Compound	Case	Functional	Hf–O bond length to the phenolic donor [Å]	d(Hf–O, ligand carbonyl) [Å]	Hf–O(hydroxo) bond length [Å]	Shortest Hf–O(aqua) bond length [Å]	Longest Hf–water bond distance [Å]
aqueous [Hf(C6H5O3)(OH)(H2O)4]²⁺	pentagonal bipyramidal, singlet, ligand bound by 1 carbonyl O and 1 phenolic O; ligand, in any protonation state: maltolate	B3LYP-D4/C-PCM with no outer waters	2.109	2.183	1.928	2.250	2.301